DFT results

With r2SCAN+rVV10, we obtain for GaHfSbO₆ (space group P321, no. 150) a V/N of 11 Å³/atom.
Calculations on ThZrSe2S2 (space group P2/m) with r2SCAN+rVV10 yield a magnetization M of 0.0 μB per atom.
With r2SCAN+rVV10, we obtain for CuMg₃SbF₅ (space group P1, no. 1) a magnetization M of 0.0 μB per atom.
Calculations on Ga6Bi (space group R-3m) with r²SCAN yield a heat of formation of 0.0 eV/atom.
Calculations on ruthenium monoboride (space group P6₃/mmc, no. 194) with r²SCAN yield a shear modulus of 221 GPa and a Young's modulus of elasticity of 539 GPa.
With HSE06, we obtain for Sr4CuO5 (space group Cmcm) a calculated band gap E_g of 3.5 eV.
With r2SCAN+U, we obtain for the (112) surface of SrYCuFeO5 (space group P4/nmm) an ionization potential of 5.4 eV.
Calculations on CuTiSbS₄ (space group I4̄2d, no. 122) with r2SCAN+rVV10 yield a heat of formation of -0.8 eV/atom.
Calculations on Ru₃As₂ (space group P2/m, no. 10) with r2SCAN+rVV10 yield a V/N of 15 Å³/atom.
With r²SCAN, we obtain for NiAl3O6 (space group R3) a heat of formation of -2.7 eV/atom.
With HSE06, we obtain for Mg3IrO6 (space group Ia-3) a calculated E_g^dir of 1.94 eV.
Calculations on Lu₂B₄O₉ (space group P1̄, no. 2) with r²SCAN yield a V/N of 9 Å³/atom.
Calculations on InPaO₄ (space group C2/c, no. 15) with DD-r2SCANH with spin-orbit coupling yield a calculated band gap E_g of 5.1 eV.
With r²SCAN, we obtain for the (110) TiNi₄P₂ surface (space group P4₂/mnm, no. 136) an E_vac − E_F of 5.0 eV.
With r²SCAN, we obtain for LaInGa₂O₆ (space group Pbca, no. 61) a heat of formation of -2.5 eV/atom.
With r2SCAN+U+rVV10, we obtain for FePdSbO₅ (space group P2₁, no. 4) a volumetric mass density of 6.66 g/cm³ and a formation energy with respect to competing phases of 41 meV per atom.
With r²SCAN, we obtain for the (101̄) Cu₃O₄ surface (space group P2₁/c, no. 14) an E_vac − E_F of 6.2 eV.
With r2SCAN+rVV10, we obtain for Sn2TaO6 (space group P-3) a heat of formation of -2.2 eV/atom.
With r²SCAN, we obtain for Ga2Ge7 (space group P-6m2) a magnetization M of 0.0 μB per atom.
Calculations on the (011̄8) Y₃Rh₂Sb₃ surface (space group R3̄m, no. 166) with r²SCAN yield a surface energy per unit area of 0.8 J m-2.
Calculations on Co₂Rh₄Be₂Al₃ (space group I4/mmm, no. 139) with r²SCAN (remark: the magnetic order is undecided) yield a magnetization M of 0.3 μB per atom.
Calculations on YCuGe (space group P6₃/mmc, no. 194) with r2SCAN+rVV10 yield a volumetric mass density of 6.59 g/cm³, a formation energy with respect to competing phases of -56 meV per atom, a cohesive energy of the solid of 4.96 eV/atom and a total DOS at the Fermi energy of 0.31 per eV per atom.
With PBEsol, we obtain for ZrV₄As₂ (space group P4₂/mnm, no. 136) a shear modulus of 62 GPa and a Young's modulus of elasticity of 168 GPa.
Calculations on the (151) rubidium fluoride surface (space group Cmcm, no. 63) with r²SCAN (remark: perhaps lowered by a distortion) yield a surface energy per unit area of 0.3 J m-2.
Calculations on BiGeSe₄ (space group Pbcn, no. 60) with r2SCAN+rVV10 yield a heat of formation of -0.3 eV/atom.
With HSE06, we obtain for SiBI₇ (space group R3, no. 146) a calculated E_g^dir of 3.67 eV.
Calculations on the (011̄8) NbCr₄C₂N surface (space group R3̄m, no. 166) with r²SCAN yield an E_vac − E_F of 4.0 eV.
With r2SCAN+rVV10, we obtain for FeSnAs (space group Fmmm, no. 69) a V/N of 18 Å³/atom.
With r²SCAN, we obtain for CaHf₅Pd (space group I4/mmm, no. 139) a volumetric mass density of 10.27 g/cm³, a formation energy with respect to competing phases of 57 meV per atom, a cohesive energy of the solid of 5.60 eV/atom and a total DOS at the Fermi energy of 1.07 per eV per atom.
Calculations on Cu₃NiSi₄O₁₂ (space group P2/m, no. 10) with r2SCAN+U yield a heat of formation of -2.2 eV/atom.
With r²SCAN, we obtain for W₁₂Mo₁₃N₃₆ (space group P3, no. 143) (no spin) a volumetric mass density of 10.02 g/cm³, a cohesive energy of the solid of 6.13 eV/atom and a total DOS at the Fermi energy of 0.043 per eV per atom.
Calculations on Ti₂WCo₉ (space group P3̄m1, no. 164) (double counting: fixed, bands: r2scan, kelvin: 600) with r2SCAN+DMFT at 600 K with a fixed double counting yield a minimum of the magnetic-ion character at the VBM and at the CBM (DMFT, 0 if gapless or if the gap is set by a wide band) of 0.00 %.